crystal, system, theory, remark, lower limit of log10 of the uptake rate on Cu(111) over that on Al2O3 (150 °C), lower limit of log10 of the uptake rate on Cu(111) over that on Al2O3 (250 °C), lower limit of log10 of the uptake rate on Cu(111) over that on Al2O3 (350 °C)
bare Cu(111) versus amorphous Al2O3 with 7.2 OH per nm², "initial uptake of tetraisopropoxohafnium with no inhibitor, precursor at 10 Pa", transition-state theory on rev-vdW-DF2//r²SCAN+rVV10 (no better than guessing on published processes), "this method missed its lab check on sticking probabilities; first steps on ideal surfaces, not a film's selectivity; one patch of a glass that a learned potential made; the limits are for a further step that takes 1 s or no time; the slab has a lower form; this approach missed its lab check on selectivity; uptake on Al2O3 may be too high; uptake on Cu(111) may be too high", -1.2, -2.4, -3.1